DFT results

| Compound | Symmetry | Case | Theory | Defect formation enthalpy ΔH_f [eV] |
|---|---|---|---|---|
| Pb3SSe2 | P-1 | neutral vacancy on the lead sublattice (site 3 of 4), 24-atom simulation cell, with respect to the elemental phases | r2SCAN meta-GGA | 2.5 |